Relaxed structures from a DFT study of Zr on Si's site at the Frank partial of interstitial type in Si (Fd-3m)

They can include metastable forms and reference structures, such as a clean host or a free molecule. Learned potentials proposed many of the starting structures, and made any amorphous part.

The defect in the dipole's cell (Si623Zr, charge +2), relaxed in r2SCAN:
624
Lattice="20.0514 -20.3168 -0.0005 20.2121 20.3168 -0.0013 0 0 15.3992" pbc="T T T"
Si 25.357 -12.394 0.022
Si 18.65 -9.755 0.021
Si 14.123 -9.152 0.009
Si 20.899 -9.009 0.037
Si 14.14 -6.763 0.045
Si 25.568 6.791 0.031
Si 18.802 9.014 0.032
Si 25.584 9.184 -0.002
Si 21.051 9.766 0.012
Si 14.339 12.383 0.016
Si 25.371 -10.05 0.053
Si 27.659 -9.529 0.091
Si 27.653 -7.147 0.097
Si 20.925 -6.658 0.071
Si 29.918 -6.567 0.099
Si 23.205 -5.975 0.085
Si 16.374 -5.894 0.065
Si 29.973 -4.163 0.112
Si 23.25 -3.598 0.116
Si 16.388 -3.515 0.113
Si 25.544 -2.912 0.124
Si 11.802 -2.811 0.12
Si 18.667 -2.738 0.117
Zr 30.464 -0.229 0.113
Si 21.046 2.748 0.111
Si 27.948 2.871 0.095
Si 23.325 3.53 0.097
Si 16.457 3.598 0.13
Si 23.336 5.911 0.054
Si 16.5 5.973 0.091
Si 9.775 6.556 0.126
Si 18.779 6.663 0.069
Si 12.043 7.134 0.11
Si 12.038 9.517 0.09
Si 14.328 10.04 0.052
Si 25.548 -0.495 0.19
Si 18.719 -0.367 0.178
Si 20.995 0.377 0.17
Si 14.169 2.891 0.16
Si 9.758 4.158 0.175
Si 27.774 0.353 0.288
Si 14.179 0.472 0.273
Si 11.916 -0.295 0.424
Si 8.294 -1.339 1.474
Si 6.006 -1.135 1.601
Si 31.538 1.631 1.574
Si 33.746 -1.127 1.682
Si 5.949 1.128 1.667
Si 33.754 1.147 1.682
Si 3.838 1.958 1.747
Si 37.794 1.981 1.741
Si 22.078 18.348 1.737
Si 19.731 -19.145 1.762
Si 17.555 -15.992 1.848
Si 6.382 -4.765 1.842
Si 8.501 -3.634 1.842
Si 35.859 -1.951 1.77
Si 22.129 16.007 1.836
Si 19.927 19.158 1.757
Si 24.113 -16.058 1.879
Si 19.752 -15.201 1.865
Si 26.44 -13.25 1.946
Si 13.11 -13.137 1.886
Si 19.752 -12.869 1.904
Si 15.288 -12.195 1.9
Si 21.988 -12.142 1.923
Si 15.288 -9.846 1.933
Si 10.811 -9.562 1.898
Si 17.513 -9.002 1.95
Si 10.859 -7.184 1.893
Si 33.357 -4.793 1.933
Si 35.641 -4.255 1.877
Si 31.227 3.862 1.912
Si 6.361 4.739 1.905
Si 33.359 4.871 1.862
Si 28.842 7.233 1.89
Si 22.199 9.028 1.939
Si 28.888 9.61 1.895
Si 24.425 9.889 1.92
Si 17.708 12.147 1.916
Si 24.432 12.246 1.885
Si 19.943 12.878 1.895
Si 26.613 13.226 1.868
Si 19.935 15.209 1.854
Si 28.739 -10.444 2.02
Si 22.011 -9.806 1.96
Si 24.288 -9.181 1.98
Si 31.002 -7.496 2.019
Si 24.312 -6.817 2.008
Si 17.528 -6.644 1.987
Si 26.597 -6.206 2.026
Si 12.982 -6.026 1.973
Si 19.79 -5.875 2
Si 26.64 -3.797 2.047
Si 12.971 -3.591 2.035
Si 19.824 -3.513 2.036
Si 22.114 -2.786 2.045
Si 15.232 -2.735 2.045
Si 24.492 2.749 2.02
Si 19.891 3.526 2.033
Si 26.747 3.619 2.006
Si 19.922 5.889 1.996
Si 26.73 6.059 1.957
Si 13.11 6.202 2.039
Si 22.184 6.665 1.975
Si 15.393 6.817 2.013
Si 8.696 7.491 2.036
Si 15.414 9.179 1.98
Si 17.689 9.811 1.955
Si 10.958 10.438 2.017
Si 13.267 13.21 1.96
Si 28.932 -3.177 2.082
Si 22.159 -0.411 2.087
Si 24.442 0.35 2.115
Si 17.578 0.419 2.11
Si 17.602 2.795 2.056
Si 10.792 3.153 2.134
Si 13.073 3.795 2.076
Si 15.31 -0.341 2.169
Si 28.844 -0.726 2.365
Si 10.875 0.716 2.424
Si 8.82 -0.069 3.338
Si 30.912 0.163 3.296
Si 5.027 -1.925 3.549
Si 32.53 -1.568 3.592
Si 7.145 1.594 3.589
Si 34.709 1.951 3.615
Si 20.747 -18.341 3.693
Si 2.868 -1.157 3.655
Si 36.858 -1.143 3.689
Si 2.834 1.157 3.674
Si 36.849 1.173 3.69
Si 18.939 18.345 3.697
Si 20.826 -15.998 3.786
Si 23.045 -15.26 3.807
Si 16.478 -15.218 3.785
Si 16.439 -12.895 3.822
Si 23.077 -12.945 3.846
Si 18.65 -12.091 3.835
Si 11.959 -10.208 3.829
Si 9.71 -6.535 3.807
Si 5.179 -4.215 3.758
Si 9.729 -4.143 3.791
Si 32.257 -3.867 3.815
Si 7.44 3.881 3.826
Si 29.96 4.246 3.833
Si 34.524 4.245 3.777
Si 29.978 6.62 3.828
Si 32.128 7.749 3.812
Si 25.584 9.184 3.848
Si 27.741 10.26 3.821
Si 21.053 12.107 3.824
Si 27.786 12.624 3.799
Si 16.622 12.946 3.842
Si 23.265 12.919 3.806
Si 23.223 15.241 3.767
Si 16.651 15.262 3.804
Si 18.868 16.003 3.781
Si 25.358 -12.391 3.871
Si 25.374 -10.046 3.903
Si 18.655 -9.75 3.872
Si 27.661 -9.522 3.941
Si 14.123 -9.151 3.861
Si 20.903 -9.004 3.888
Si 14.139 -6.762 3.896
Si 20.93 -6.652 3.921
Si 23.21 -5.966 3.936
Si 16.375 -5.893 3.915
Si 27.916 2.865 3.944
Si 23.329 3.527 3.941
Si 23.337 5.909 3.901
Si 16.5 5.973 3.941
Si 18.779 6.664 3.918
Si 25.568 6.791 3.88
Si 18.802 9.015 3.882
Si 12.038 9.518 3.94
Si 21.051 9.766 3.861
Si 14.33 10.03 3.91
Si 14.345 12.369 3.882
Si 27.658 -7.138 3.951
Si 29.924 -6.56 3.957
Si 29.946 -4.158 4.001
Si 23.26 -3.589 3.965
Si 16.389 -3.514 3.962
Si 25.552 -2.883 3.983
Si 11.802 -2.811 3.97
Si 18.669 -2.737 3.964
Si 18.727 -0.366 4.02
Si 21.009 0.376 4.007
Si 21.049 2.748 3.957
Si 14.168 2.891 4.009
Si 16.457 3.599 3.978
Si 9.757 4.157 4.026
Si 9.774 6.556 3.976
Si 12.043 7.134 3.96
Si 25.566 -0.457 4.073
Si 14.177 0.472 4.12
Si 27.834 0.343 4.227
Si 11.915 -0.296 4.272
Si 8.292 -1.339 5.324
Si 31.38 1.378 5.342
Si 6.003 -1.135 5.452
Si 33.727 -1.105 5.526
Si 5.941 1.128 5.522
Si 33.67 1.16 5.486
Si 19.757 -19.146 5.631
Si 35.836 -1.946 5.602
Si 3.827 1.957 5.605
Si 37.83 1.986 5.625
Si 22.086 18.346 5.595
Si 19.938 19.158 5.619
Si 24.112 -16.058 5.73
Si 17.565 -15.988 5.706
Si 19.759 -15.198 5.719
Si 13.086 -13.19 5.731
Si 15.269 -12.222 5.749
Si 10.859 -7.182 5.745
Si 6.382 -4.765 5.694
Si 33.331 -4.732 5.745
Si 35.629 -4.25 5.72
Si 8.501 -3.634 5.693
Si 31.197 3.677 5.708
Si 33.315 4.8 5.704
Si 24.431 12.247 5.735
Si 19.945 12.876 5.747
Si 26.612 13.226 5.72
Si 19.939 15.208 5.71
Si 22.133 16.005 5.689
Si 26.44 -13.25 5.796
Si 19.756 -12.867 5.757
Si 21.991 -12.141 5.774
Si 15.278 -9.865 5.782
Si 22.012 -9.805 5.81
Si 10.809 -9.56 5.752
Si 24.288 -9.18 5.83
Si 17.506 -9.013 5.799
Si 17.524 -6.651 5.836
Si 12.981 -6.025 5.824
Si 19.786 -5.879 5.849
Si 6.36 4.74 5.755
Si 19.921 5.889 5.844
Si 26.722 6.059 5.811
Si 22.183 6.665 5.823
Si 28.83 7.247 5.758
Si 22.199 9.027 5.788
Si 15.416 9.174 5.835
Si 28.883 9.62 5.754
Si 17.691 9.809 5.806
Si 24.424 9.89 5.77
Si 17.71 12.146 5.769
Si 13.256 13.254 5.79
Si 28.74 -10.442 5.87
Si 31.002 -7.494 5.871
Si 24.311 -6.817 5.858
Si 26.592 -6.201 5.877
Si 26.631 -3.793 5.905
Si 12.971 -3.591 5.885
Si 19.821 -3.516 5.884
Si 22.111 -2.787 5.893
Si 15.232 -2.735 5.894
Si 22.145 -0.41 5.938
Si 17.602 2.793 5.902
Si 24.478 2.751 5.875
Si 19.89 3.525 5.879
Si 26.734 3.619 5.865
Si 13.074 3.794 5.926
Si 13.11 6.201 5.888
Si 15.394 6.813 5.866
Si 8.696 7.493 5.885
Si 10.959 10.439 5.866
Si 28.908 -3.146 5.952
Si 15.309 -0.341 6.014
Si 17.577 0.418 5.951
Si 24.417 0.354 5.974
Si 10.792 3.152 5.984
Si 28.838 -0.704 6.228
Si 10.878 0.715 6.273
Si 8.824 -0.07 7.186
Si 30.859 0.092 7.202
Si 5.031 -1.924 7.402
Si 32.53 -1.576 7.447
Si 7.151 1.595 7.435
Si 2.873 -1.157 7.511
Si 36.824 -1.143 7.532
Si 2.829 1.158 7.54
Si 36.784 1.173 7.522
Si 34.628 1.942 7.45
Si 18.914 18.351 7.544
Si 20.739 -18.342 7.57
Si 20.827 -15.999 7.641
Si 16.463 -15.227 7.634
Si 5.18 -4.214 7.61
Si 9.729 -4.142 7.641
Si 29.966 4.178 7.65
Si 34.505 4.237 7.624
Si 23.225 15.241 7.62
Si 16.641 15.267 7.649
Si 18.859 16.007 7.628
Si 23.046 -15.261 7.658
Si 16.429 -12.904 7.671
Si 23.076 -12.946 7.697
Si 25.358 -12.392 7.722
Si 18.642 -12.097 7.684
Si 11.958 -10.224 7.676
Si 18.649 -9.756 7.721
Si 14.119 -9.16 7.71
Si 20.898 -9.009 7.737
Si 14.137 -6.769 7.745
Si 9.709 -6.533 7.659
Si 32.254 -3.87 7.666
Si 7.441 3.882 7.675
Si 29.989 6.571 7.66
Si 25.562 6.794 7.732
Si 32.124 7.726 7.659
Si 18.804 9.013 7.733
Si 25.581 9.186 7.699
Si 21.052 9.764 7.712
Si 27.738 10.263 7.678
Si 21.055 12.105 7.675
Si 14.336 12.394 7.716
Si 27.785 12.627 7.653
Si 23.266 12.919 7.658
Si 16.618 12.951 7.689
Si 25.373 -10.047 7.753
Si 27.66 -9.522 7.79
Si 27.655 -7.138 7.799
Si 20.924 -6.658 7.771
Si 29.922 -6.558 7.807
Si 23.203 -5.972 7.785
Si 16.371 -5.898 7.764
Si 29.939 -4.158 7.844
Si 23.246 -3.595 7.817
Si 16.386 -3.518 7.811
Si 25.531 -2.886 7.835
Si 11.803 -2.811 7.82
Si 18.665 -2.74 7.813
Si 21.04 2.748 7.807
Si 27.898 2.835 7.798
Si 23.316 3.532 7.793
Si 16.459 3.594 7.828
Si 23.331 5.912 7.753
Si 16.502 5.968 7.79
Si 9.775 6.556 7.825
Si 18.78 6.662 7.768
Si 12.044 7.134 7.809
Si 12.038 9.518 7.788
Si 14.326 10.047 7.751
Si 25.522 -0.463 7.933
Si 18.711 -0.368 7.867
Si 20.983 0.376 7.851
Si 14.17 2.89 7.859
Si 9.758 4.157 7.875
Si 14.181 0.471 7.97
Si 11.919 -0.296 8.122
Si 27.781 0.31 8.065
Si 8.298 -1.338 9.174
Si 31.359 1.35 9.216
Si 6.011 -1.134 9.303
Si 33.706 -1.109 9.393
Si 5.956 1.129 9.371
Si 33.644 1.157 9.362
Si 22.073 18.35 9.442
Si 19.692 -19.145 9.487
Si 6.382 -4.762 9.544
Si 8.502 -3.633 9.543
Si 35.819 -1.944 9.458
Si 3.846 1.959 9.452
Si 37.74 1.974 9.487
Si 22.127 16.008 9.538
Si 19.921 19.159 9.465
Si 24.115 -16.056 9.58
Si 17.548 -15.998 9.555
Si 19.746 -15.206 9.568
Si 13.081 -13.204 9.583
Si 26.441 -13.25 9.645
Si 19.747 -12.874 9.606
Si 15.262 -12.23 9.598
Si 21.983 -12.146 9.623
Si 15.274 -9.872 9.632
Si 10.809 -9.57 9.598
Si 17.501 -9.018 9.649
Si 10.859 -7.189 9.592
Si 33.327 -4.734 9.597
Si 35.624 -4.25 9.571
Si 31.184 3.654 9.552
Si 6.362 4.74 9.605
Si 33.302 4.784 9.558
Si 28.844 7.213 9.598
Si 22.198 9.027 9.64
Si 28.89 9.596 9.597
Si 24.424 9.889 9.622
Si 17.708 12.148 9.616
Si 24.431 12.246 9.587
Si 19.943 12.878 9.595
Si 26.61 13.23 9.571
Si 13.255 13.252 9.639
Si 19.933 15.21 9.556
Si 28.74 -10.443 9.718
Si 22.006 -9.811 9.659
Si 24.283 -9.186 9.679
Si 31 -7.499 9.717
Si 24.305 -6.823 9.707
Si 17.519 -6.657 9.686
Si 26.585 -6.208 9.726
Si 12.981 -6.029 9.673
Si 19.78 -5.885 9.698
Si 26.62 -3.802 9.749
Si 12.971 -3.593 9.734
Si 19.813 -3.522 9.735
Si 22.099 -2.793 9.744
Si 15.232 -2.737 9.744
Si 24.464 2.749 9.723
Si 19.89 3.524 9.733
Si 26.72 3.62 9.706
Si 19.921 5.888 9.696
Si 26.72 6.055 9.657
Si 13.111 6.201 9.737
Si 22.182 6.665 9.677
Si 15.395 6.813 9.709
Si 8.697 7.492 9.734
Si 15.416 9.175 9.673
Si 17.69 9.811 9.654
Si 10.959 10.436 9.715
Si 28.896 -3.153 9.792
Si 22.101 -0.416 9.782
Si 17.578 0.417 9.807
Si 24.351 0.351 9.807
Si 17.602 2.793 9.756
Si 10.793 3.152 9.833
Si 13.075 3.794 9.775
Si 15.31 -0.342 9.867
Si 28.818 -0.711 10.051
Si 10.881 0.716 10.123
Si 8.829 -0.071 11.037
Si 30.807 0.108 11.106
Si 5.029 -1.924 11.248
Si 32.488 -1.571 11.308
Si 7.157 1.595 11.287
Si 20.745 -18.342 11.393
Si 2.871 -1.157 11.354
Si 36.816 -1.145 11.385
Si 2.834 1.157 11.373
Si 36.696 1.17 11.408
Si 34.502 1.903 11.387
Si 18.907 18.351 11.393
Si 20.824 -16 11.487
Si 23.044 -15.262 11.507
Si 16.449 -15.241 11.483
Si 16.419 -12.915 11.521
Si 23.074 -12.947 11.545
Si 18.634 -12.105 11.534
Si 11.958 -10.225 11.525
Si 9.71 -6.535 11.505
Si 5.178 -4.213 11.459
Si 9.73 -4.144 11.49
Si 32.248 -3.872 11.518
Si 7.442 3.882 11.526
Si 29.978 4.157 11.509
Si 34.489 4.213 11.481
Si 29.997 6.554 11.514
Si 32.122 7.726 11.508
Si 25.583 9.183 11.549
Si 27.741 10.257 11.518
Si 21.053 12.107 11.523
Si 27.787 12.622 11.497
Si 16.618 12.95 11.538
Si 23.264 12.919 11.507
Si 23.223 15.241 11.467
Si 16.641 15.267 11.498
Si 18.858 16.007 11.476
Si 25.357 -12.395 11.57
Si 25.37 -10.051 11.602
Si 18.644 -9.763 11.57
Si 27.658 -9.528 11.638
Si 14.118 -9.161 11.559
Si 20.892 -9.016 11.586
Si 27.652 -7.146 11.646
Si 14.137 -6.769 11.595
Si 20.917 -6.665 11.62
Si 23.195 -5.981 11.634
Si 16.371 -5.898 11.615
Si 27.887 2.839 11.632
Si 23.322 3.53 11.649
Si 23.335 5.911 11.605
Si 16.5 5.973 11.64
Si 18.779 6.663 11.618
Si 25.567 6.79 11.582
Si 18.802 9.014 11.582
Si 12.039 9.515 11.637
Si 21.05 9.766 11.562
Si 14.33 10.031 11.594
Si 14.343 12.371 11.553
Si 29.92 -6.571 11.652
Si 29.934 -4.174 11.677
Si 23.238 -3.606 11.666
Si 16.385 -3.518 11.662
Si 25.522 -2.904 11.682
Si 11.803 -2.812 11.669
Si 18.664 -2.74 11.666
Si 25.443 -0.483 11.743
Si 18.714 -0.369 11.726
Si 20.988 0.376 11.715
Si 21.043 2.748 11.662
Si 14.169 2.891 11.709
Si 16.458 3.598 11.678
Si 9.759 4.157 11.725
Si 9.775 6.556 11.675
Si 12.044 7.132 11.658
Si 27.65 0.325 11.802
Si 14.181 0.472 11.821
Si 11.919 -0.296 11.973
Si 8.296 -1.34 13.023
Si 6.008 -1.134 13.15
Si 5.95 1.129 13.217
Si 19.728 -19.148 13.313
Si 35.796 -1.937 13.301
Si 33.672 -1.11 13.252
Si 33.405 1.149 13.302
Si 31.041 1.229 13.286
Si 3.839 1.958 13.295
Si 37.79 1.976 13.296
Si 22.079 18.347 13.288
Si 19.929 19.157 13.308
Si 24.113 -16.058 13.428
Si 17.551 -15.998 13.401
Si 19.748 -15.205 13.416
Si 13.077 -13.202 13.433
Si 15.259 -12.228 13.448
Si 10.81 -9.565 13.445
Si 10.859 -7.186 13.441
Si 6.383 -4.766 13.392
Si 33.345 -4.787 13.417
Si 35.625 -4.248 13.418
Si 8.502 -3.635 13.392
Si 31.193 3.593 13.408
Si 33.286 4.784 13.401
Si 28.845 7.226 13.438
Si 28.889 9.604 13.441
Si 24.432 12.246 13.435
Si 19.942 12.878 13.445
Si 26.613 13.225 13.417
Si 19.933 15.21 13.405
Si 22.128 16.006 13.387
Si 26.439 -13.251 13.495
Si 19.748 -12.873 13.454
Si 21.984 -12.147 13.472
Si 15.275 -9.87 13.481
Si 22.005 -9.813 13.508
Si 24.281 -9.191 13.528
Si 17.502 -9.016 13.498
Si 17.521 -6.654 13.536
Si 12.981 -6.026 13.522
Si 19.783 -5.883 13.549
Si 6.361 4.739 13.454
Si 19.921 5.889 13.546
Si 26.728 6.055 13.51
Si 22.183 6.665 13.526
Si 22.198 9.028 13.489
Si 15.414 9.178 13.527
Si 17.689 9.81 13.504
Si 24.425 9.889 13.47
Si 17.707 12.146 13.465
Si 13.262 13.214 13.473
Si 28.738 -10.446 13.568
Si 31.001 -7.505 13.564
Si 24.3 -6.83 13.555
Si 26.581 -6.222 13.572
Si 26.627 -3.821 13.595
Si 12.971 -3.592 13.584
Si 19.816 -3.519 13.586
Si 28.898 -3.158 13.612
Si 22.104 -2.791 13.595
Si 15.232 -2.735 13.594
Si 28.754 -0.684 13.641
Si 22.125 -0.414 13.648
Si 24.482 2.75 13.579
Si 17.601 2.794 13.606
Si 19.89 3.525 13.584
Si 26.744 3.617 13.561
Si 13.074 3.795 13.625
Si 13.11 6.202 13.588
Si 15.393 6.816 13.562
Si 8.696 7.49 13.585
Si 10.958 10.432 13.565
Si 15.309 -0.341 13.719
Si 17.577 0.419 13.661
Si 24.388 0.352 13.67
Si 10.793 3.152 13.684
Si 10.879 0.716 13.973
Si 8.825 -0.071 14.886
Si 5.03 -1.925 15.097
Si 7.152 1.595 15.135
Si 34.612 1.938 15.128
Si 20.748 -18.342 15.238
Si 32.595 -1.772 15.184
Si 2.872 -1.157 15.202
Si 36.821 -1.147 15.223
Si 2.836 1.157 15.222
Si 36.774 1.17 15.205
Si 18.913 18.351 15.235
Si 20.825 -15.999 15.334
Si 16.457 -15.228 15.329
Si 5.18 -4.215 15.307
Si 9.73 -4.144 15.34
Si 30.016 4.213 15.349
Si 34.496 4.237 15.315
Si 27.787 12.622 15.346
Si 23.224 15.241 15.317
Si 16.641 15.265 15.345
Si 18.859 16.007 15.326
Si 23.044 -15.261 15.356
Si 16.429 -12.902 15.367
Si 23.074 -12.947 15.394
Si 18.642 -12.097 15.382
Si 11.963 -10.21 15.373
Si 9.71 -6.535 15.355
Si 32.314 -4.027 15.382
Si 7.441 3.882 15.375
Si 30.001 6.595 15.357
Si 32.132 7.747 15.358
Si 27.742 10.257 15.367
Si 21.053 12.107 15.372
Si 16.618 12.949 15.387
Si 23.265 12.919 15.356
